DFT results

A neutral nitrogen interstitial (Nᵢ) in Ti₆N₅ (space group No. 12) (33-atom supercell) was studied in MVS, where its mean density of states in a window of roughly ±0.4 eV centred on EF equals 0.411 states/eV per atom.